DFT-r2SCAN gives Sc2H2O in P-3m1 a density of 3.75 g/cm³, an energy above competing phases of -12 meV/atom, a cohesive energy of 4.86 eV/atom and a states at Fermi level of 0.17 per eV per atom.

In the lab, Ca3N2 (hexagonal) shows a density of 2.62 g/cm³. DFT-r2SCAN gives β-tricalcium dinitride a density of 2.72 g/cm³, an energy above competing phases of 17 meV/atom and a cohesive energy of 4.10 eV/atom.

DFT-r2SCAN predicts that monoclinic Ti₃Se₄ in C2/m has a density of 5.41 g/cm³, an energy above competing phases of 10 meV/atom, a cohesive energy of 4.81 eV/atom and a states at Fermi level of 0.40 per eV per atom.

DFT-PBEsol predicts that trigonal Rh₂AlGe₂ in P3̄m1 has a density of 8.13 g/cm³ and a states at Fermi level of 0.21 per eV per atom.